Calculated properties

Pb₀.₈₆₇Sn₀.₁₃₃Se [#225], random solid solution; DFT-HSE06; calculated band gap: 0.53 eV